HSE run on Sr₂AgAl(0 1 0) surface (P2₁/m), 4.7 Å film (remark: doubtful: it includes the strain energy of another functional's geometry) finished: specific surface energy = 0.58 J/m2
MGGAC run on Mg₅Bi, (101̄0) thin film, about 8 Å thick ({11-20} on the underlying hexagonal axes) finished: electron work function = 3.44 eV
rev-vdW-DF2 run on PtSbSe(0 0 1) surface (P2₁3), 9.5 Å film (remark: doubtful: it includes the strain energy of another functional's geometry) finished: specific surface energy = 0.58 J/m2
r²SCAN run on ferroelectric LiNbO₃, In substituting for Li, 1 in 8 finished: ΔE_sub = 4.35 eV
DFT-LDA run on hexagonal diamond Si (P63/mmc), (10-11) surface, 13.2 Å film, hydrogen-capped finished: EA = 4.01 eV
EAM (force field) run on CoCu₅Al(112̄0) surface (R3m), 3.8 Å film finished: specific surface energy = 1.75 J/m2
MACE-MPA-0 (machine-learned potential) run on Nb₄W₂Si₃Ge (Amm2) finished: Hill shear modulus = 106.8 GPa, E_VRH = 277.1 GPa, highest Gamma-point phonon wavenumber of the calculated cell = 429.9 cm^-1, excess enthalpy over a mechanical mixture of P4/mbm Nb₂WSi₂ and P4/mbm Nb₂WGe₂ = 4.232 meV atom⁻¹, Poisson's ratio from the Hill-averaged bulk and shear moduli = 0.297, longitudinal sound velocity vl (polycrystalline) = 6.181 km s⁻¹
GGA-PBEsol run on PdRuF₆ (R3̄), Os substituting for Ru, 1 in 4 finished: max. atomic spin moment ms = 1.239 μ_B
MACE-MPA-0 (machine-learned potential) run on Hg₂SeTe (I4̄2d) finished: atomic volume = 34.0 Å^3/atom
GGA-PBEsol run on NbRu₃ (I4/mmm), Ir substituting for Ru (site 2 of 2), 1 in 24 finished: density of states N(E) averaged over approximately EF ± 0.4 eV = 1.033 states/eV per atom
revTPSS run on In3Al3As4Sb2 (Cm), neutral Sb-on-In antisite (next to 3 As and 1 Sb), 36-atom cell, from the pure elements (remark: doubtful: it includes the strain energy of another functional's geometry) finished: defect formation enthalpy ΔHf = 1.48 eV
r2SCAN+SOC run on In₃Au₃PdSn₂ (P3m1), neutral In vacancy (4-fold site), 36-atom cell finished: density of states N(E) averaged over approximately EF ± 0.4 eV = 0.359 states/eV per atom
DFT-LDA run on ilmenite-type SnTiO3 (R-3), sheet, 2 layers finished: valence band maximum below the vacuum level = 4.82 eV
GGA-PBEsol run on Ni₂Cu₇(101̄0) surface (P3̄1m), 3.7 Å film finished: density of states N(E) averaged over approximately EF ± 0.2 eV = 0.577 states/eV per atom, spin polarization near the Fermi level = -31.39 %, max. atomic spin moment ms = 0.488 μ_B
MS2 run on Sr₂SnPbH₁₂ (R3̄) finished: strong optical absorption onset E_onset at 10 μm⁻¹ = 2.533 eV, reflectivity R(λ = 589 nm) = 22.11 %, 589 nm refractive index = 2.772, extinction coefficient κ (λ = 589 nm) = 0.082, 193 nm refractive index = 1.729, extinction coefficient κ (λ = 193 nm) = 1.704
r²SCAN run on KTlAu2Te2 (P-3m1), neutral Tl vacancy, 24-atom cell finished: mean outward relaxation of the nearest neighbours around the defect = -0.011 Å, maximum host-atom displacement = 0.052 Å